Calculated properties

Task: estimate the r2SCAN meta-GGA result for rock salt CdS.
Answer: volumetric mass density 5.92 g/cm³, signed distance to the hull of all other phases (positive above) 80 meV/atom and crystal binding energy relative to isolated atoms 2.74 eV atom⁻¹
In the lab, CdS (P63mc) shows a cohesive energy of 128 kcal/mol. In the lab, CdS (wurtzite, zincblende) shows a density of 4.82 g/cm³ (300 K).

Q: What does r2SCAN meta-GGA give for Ru2CuAgO6 (Immm)?
A: The volumetric mass density is 7.49 g/cm³, the signed distance to the hull of all other phases (positive above) is 45 meV/atom, the crystal binding energy relative to isolated atoms is 4.52 eV atom⁻¹ and the DOS at the Fermi level is 0.23 per eV per atom.

Task: estimate the r2SCAN meta-GGA result for Ni2YbSm4B6 (R-3m).
Answer: volumetric mass density 7.71 g/cm³ and DOS at the Fermi level 0.606 per eV per atom

Q: What does r2SCAN+U give for V7K2O11 (C2)?
A: The volumetric mass density is 4.28 g/cm³ and the signed distance to the hull of all other phases (positive above) is 19 meV/atom.

Q: What does r2SCAN meta-GGA give for spinel Sc2MnS4?
A: The volumetric mass density is 3.04 g/cm³, the signed distance to the hull of all other phases (positive above) is -15 meV/atom and the crystal binding energy relative to isolated atoms is 5.20 eV atom⁻¹.
Measurements on it find a density of 3.03 g/cm³ (spinel, X-ray density, X-ray diffraction).

Task: estimate the r2SCAN meta-GGA result for NbSn13 (Pm).
Answer: volumetric mass density 7.13 g/cm³, signed distance to the hull of all other phases (positive above) 122 meV/atom, crystal binding energy relative to isolated atoms 3.39 eV atom⁻¹ and DOS at the Fermi level 0.47 per eV per atom

Q: What does DFT (PBE) give for CrKO2 (R3m)?
A: The volumetric mass density is 4.16 g/cm³, the signed distance to the hull of all other phases (positive above) is 49 meV/atom and the crystal binding energy relative to isolated atoms is 4.55 eV atom⁻¹.

Task: estimate the r2SCAN+U result for FeCs2O4 (Pnma).
Answer: volumetric mass density 4.36 g/cm³ and signed distance to the hull of all other phases (positive above) 40 meV/atom

Q: What does optB86b-vdW give for BiAlO3 (Cm)?
A: The volumetric mass density is 7.91 g/cm³ and the signed distance to the hull of all other phases (positive above) is 28 meV/atom.
When BiAlO3 (perovskite, R3c) is measured, the density is 8.201 g/cm³ (from unit-cell volume).

Q: What does r2SCAN+rVV10 give for CsFeI3 (P63/mmc)?
A: The volumetric mass density is 4.99 g/cm³, the signed distance to the hull of all other phases (positive above) is 13 meV/atom and the crystal binding energy relative to isolated atoms is 2.94 eV atom⁻¹.

Q: What does r2SCAN meta-GGA give for Zr2FeP2 (P63/mmc)?
A: The volumetric mass density is 6.15 g/cm³, the signed distance to the hull of all other phases (positive above) is 104 meV/atom, the crystal binding energy relative to isolated atoms is 5.71 eV atom⁻¹ and the DOS at the Fermi level is 0.33 per eV per atom.

Q: What does r2SCAN meta-GGA give for BiSmBa (I4/mmm)?
A: The volumetric mass density is 7.11 g/cm³, the signed distance to the hull of all other phases (positive above) is 35 meV/atom and the DOS at the Fermi level is 0.94 per eV per atom.

Task: estimate the DFT (PBE) result for MnLaGe3 (P63/mmc).
Answer: volumetric mass density 7.07 g/cm³, signed distance to the hull of all other phases (positive above) 13 meV/atom, crystal binding energy relative to isolated atoms 4.32 eV atom⁻¹ and DOS at the Fermi level 0.52 per eV per atom

Task: estimate the DFT (PBEsol) result for Na2S2O7 (P1).
Answer: volumetric mass density 2.30 g/cm³
As measured, Na2S2O7 (P-1) has a density of 2.7 g/cm³.

Q: What does r2SCAN meta-GGA give for FeNaAs (P-62m)?
A: The volumetric mass density is 4.82 g/cm³, the signed distance to the hull of all other phases (positive above) is 182 meV/atom, the crystal binding energy relative to isolated atoms is 3.10 eV atom⁻¹ and the DOS at the Fermi level is 0.25 per eV per atom.

Task: estimate the r2SCAN meta-GGA result for FeAc3Sb6 (C222).
Answer: volumetric mass density 7.61 g/cm³, signed distance to the hull of all other phases (positive above) 57 meV/atom, crystal binding energy relative to isolated atoms 3.90 eV atom⁻¹ and DOS at the Fermi level 0.34 per eV per atom

Q: What does r2SCAN meta-GGA give for ZnRbP3O9 (R32)?
A: The volumetric mass density is 2.88 g/cm³, the signed distance to the hull of all other phases (positive above) is 8 meV/atom and the crystal binding energy relative to isolated atoms is 5.02 eV atom⁻¹.

Task: estimate the r2SCAN+U result for NiBaF4 (Cmc21).
Answer: volumetric mass density 5.18 g/cm³

Q: What does r2SCAN+rVV10 give for Hg3Cs2Ge2Te8 (C2)?
A: The volumetric mass density is 5.76 g/cm³ and the crystal binding energy relative to isolated atoms is 2.52 eV atom⁻¹.

Task: estimate the DFT (PBE) result for tetragonal Mn2Sb.
Answer: volumetric mass density 7.76 g/cm³, signed distance to the hull of all other phases (positive above) 66 meV/atom, crystal binding energy relative to isolated atoms 3.44 eV atom⁻¹ and DOS at the Fermi level 0.73 per eV per atom
Experiment gives it a density of 7 g/cm³ (tetragonal, 298 K).

Q: What does DFT (PBE) give for Co4ThP3 (P4/mmm)?
A: The volumetric mass density is 8.38 g/cm³, the signed distance to the hull of all other phases (positive above) is 55 meV/atom, the crystal binding energy relative to isolated atoms is 5.43 eV atom⁻¹ and the DOS at the Fermi level is 0.75 per eV per atom.

Q: What does r2SCAN meta-GGA give for KNaPt4Si2 (P4/mmm) (no spin)?
A: The volumetric mass density is 9.26 g/cm³, the crystal binding energy relative to isolated atoms is 4.67 eV atom⁻¹ and the DOS at the Fermi level is 0.20 per eV per atom.

Task: estimate the r2SCAN meta-GGA result for AcLaN3 (I213).
Answer: volumetric mass density 8.51 g/cm³, signed distance to the hull of all other phases (positive above) 159 meV/atom and crystal binding energy relative to isolated atoms 5.38 eV atom⁻¹

Q: What does r2SCAN meta-GGA give for TlSe-type InKS2?
A: The volumetric mass density is 3.53 g/cm³, the signed distance to the hull of all other phases (positive above) is 25 meV/atom and the crystal binding energy relative to isolated atoms is 3.43 eV atom⁻¹.

Q: What does r2SCAN+rVV10 give for InCuCs2Cl6 (P-6m2)?
A: The volumetric mass density is 4.00 g/cm³, the signed distance to the hull of all other phases (positive above) is 44 meV/atom and the crystal binding energy relative to isolated atoms is 3.31 eV atom⁻¹.

Task: estimate the r2SCAN meta-GGA result for SrB (Cmcm).
Answer: volumetric mass density 3.41 g/cm³, signed distance to the hull of all other phases (positive above) 207 meV/atom, crystal binding energy relative to isolated atoms 4.08 eV atom⁻¹ and DOS at the Fermi level 0.47 per eV per atom

Task: estimate the r2SCAN meta-GGA result for CdPd2Ca (Cmmm) (spin-unpolarized).
Answer: volumetric mass density 8.18 g/cm³, crystal binding energy relative to isolated atoms 3.43 eV atom⁻¹ and DOS at the Fermi level 0.28 per eV per atom

Task: estimate the r2SCAN meta-GGA result for Fe3Mn2Li3O8 (P-42m).
Answer: volumetric mass density 4.82 g/cm³, crystal binding energy relative to isolated atoms 4.88 eV atom⁻¹ and DOS at the Fermi level 0.332 per eV per atom

Q: What does r2SCAN+U give for MnNi3O4 (R-3m)?
A: The volumetric mass density is 6.40 g/cm³.

Task: estimate the r2SCAN+U result for CrAg2F6 (C2).
Answer: volumetric mass density 4.98 g/cm³, signed distance to the hull of all other phases (positive above) 37 meV/atom and DOS at the Fermi level 0.36 per eV per atom

Task: estimate the r2SCAN+U result for AgCoF3 (C2/c).
Answer: volumetric mass density 5.94 g/cm³ and signed distance to the hull of all other phases (positive above) -8 meV/atom

Task: estimate the r2SCAN meta-GGA result for NaBeP (P-6m2).
Answer: volumetric mass density 2.01 g/cm³, signed distance to the hull of all other phases (positive above) 22 meV/atom and crystal binding energy relative to isolated atoms 3.32 eV atom⁻¹